Nb4Sn3 [I4/mmm, No. 139], Ga substitutional on Sn (14-fold site), site fraction 1/15
functional: DFT-r2SCAN
lattice constant a: 3.596 Å
lattice constant c: 21.06 Å
mean distance from the doped site to its 14 nearest neighbours: 3.144 Å
change in volume per atom: -0.849 %

L12 MnPt3 [Pm-3m, No. 221], As substitutional on Mn, site fraction 1/8
functional: TM
density of states within about 0.4 eV of the Fermi level: 0.761 states/eV per atom
spin polarisation near the Fermi level: 21.54 %
net spin moment of the cell: 31.31 μB
largest spin moment on one atom: 3.851 μB

Mg4NiCu2(0001) [R-3m, No. 166], film 21.0 angstroms in thickness
functional: DFT-r2SCAN
mean distance to the nearest neighbour: 2.601 Å
distance between the film's outermost nuclei: 19.31 Å
shortest distance between two atoms: 2.555 Å

Bi2In2Sb2Te9 [Cm, No. 8], sheet, 1 ML
functional: r2SCAN+D3(BJ)
remark: doubtful
ionization energy: 5.22 eV

Cs2OsO2Cl4(100) [I4/mmm, No. 139], film 14.4 angstroms in thickness
functional: DFT-HSE06
mean distance to the nearest neighbour: 2.380 Å
distance between the film's outermost nuclei: 14.04 Å
shortest distance between two atoms: 1.719 Å

MgPtCu4 [F-43m, No. 216], neutral Cu antisite on the Mg site, 24-atom simulation cell
functional: DFT-HSE06
density of states within about 0.4 eV of the Fermi level: 0.274 states/eV per atom

BaMgO2(001) [Pnma, No. 62], film 6.0 angstroms in thickness
functional: DFT-HSE06
theoretical smallest direct gap: 4.155 eV

Ba3Y4O9 [R3, No. 146], Au substitutional on Y (site 2 of 4), site fraction 1/8
functional: DFT-r2SCAN
remark: doubtful: the cell's symmetry or starting geometry may have kept it from a lower structure
net spin moment of the cell: 2 μB
largest spin moment on one atom: 0.736 μB

nine-layer rhombohedral BaRuO3, H substitutional on O (site 1 of 2), site fraction 1/18
functional: HISS
density of states within about 0.4 eV of the Fermi level: 0.117 states/eV per atom

Li2O(010) [Pnma, No. 62], film 7.7 angstroms in thickness
functional: DFT-r2SCAN
ionization energy: 4.05 eV

Ta2RuCoNi4 [Cmmm, No. 65]
functional: DFT-PBEsol
bulk modulus: 259 GPa

Ti2CuAl(001) [P21/m, No. 11], film 15.0 angstroms in thickness
functional: DFT-r2SCAN
surface energy: 2.56 J/m²

Ga2Te3Se2 [C2/m]
functional: DFT (LDA)
volume: 26.7 Å³ per atom

Ca2RuCuO6 [R3, No. 146]
functional: SevenNet-l3i5 (machine-learned potential)
formation energy: -1.64 eV per atom

Ti2C [P-3m1, No. 164]
functional: DFT-PBEsol
volume: 12.9 Å³ per atom

Gd2Pd2In [P4/mbm, No. 127]
functional: DFT-PBEsol
lattice constant a: 7.642 Å
lattice constant c: 3.718 Å
density: 9.820 g/cm³
mean distance to the nearest neighbour: 2.843 Å
shortest distance between two atoms: 2.770 Å

Hf5Fe4Pd [P4/mmm, No. 123]
functional: DFT-PBEsol
volume: 15.4 Å³ per atom

Ti3CuGa3 [C2/m]
functional: DFT-PBEsol
bulk modulus: 131 GPa

Zn3In [Cmcm, No. 63]
functional: PET-OMat-S (machine-learned potential)
formation energy: 0.06 eV per atom

Ti3W3Al2C4 [P3m1, No. 156], neutral vacant C site (site 4 of 4), 48-atom simulation cell
functional: DFT-r2SCAN
density of states within about 0.4 eV of the Fermi level: 0.477 states/eV per atom

Mg2C3 [C2/m, No. 12], Ge substitutional on C (5-fold site), site fraction 1/24
functional: PBEsol+D3(BJ)
remark: doubtful: it includes the strain energy of another functional's geometry
substitution energy: 2.33 eV

Li2AgPSe4 [I-42m]
functional: DFT-PBEsol
electron effective mass: 0.40 electron masses

TiRh5Zn2(100) [I4/mmm, No. 139], film 9.8 angstroms in thickness
functional: DFT-PBEsol
density of states within about 0.2 eV of the Fermi level: 0.790 states/eV per atom

Ga2Al5PAs6 [Cm], neutral P-on-Ga antisite (next to 4 As), 28-atom cell, from the pure elements
functional: DFT-PBEsol
formation energy: 2.29 eV

SrIn2P2 [R-3m, No. 166], As substitutional on P, site fraction 1/14
functional: r2SCAN+D3(BJ)-ATM
substitution energy: -0.01 eV

NbPt12Zn3 [P4/mmm, No. 123], Au substitutional on Pt (site 1 of 5), site fraction 1/24
functional: N12
remark: doubtful: it includes the strain energy of another functional's geometry
substitution energy: 1.00 eV

K2PbZrSe4 [P2/m, No. 10], Rb substitutional on K (site 1 of 2), site fraction 1/8
functional: DFT-PBEsol
substitution energy: -0.01 eV

La3Cu(110) [P4/mmm, No. 123], film 7.7 angstroms in thickness
functional: DFT (LDA)
remark: doubtful: it includes the strain energy of another functional's geometry
surface energy: 0.89 J/m²

NiSe2O5 [C2/c, No. 15], Fe substitutional on Ni, site fraction 1/4
functional: DFT-r2SCAN
net spin moment of the cell: 2 μB
largest spin moment on one atom: 3.561 μB

Hf4Pd2Ag5Au [I4mm, No. 107]
functional: DFT-r2SCAN
formation energy: -0.34 eV per atom

Ti3ZnN [P63/mmc], (10-10) surface, 4.9 Å film
functional: DFT-HSE06
theoretical band gap: 0.00 eV

W2Si [I4/mcm, No. 140], neutral C at an interstitial site, 24-atom simulation cell
functional: DFT-HSE06
density of states within about 0.4 eV of the Fermi level: 0.419 states/eV per atom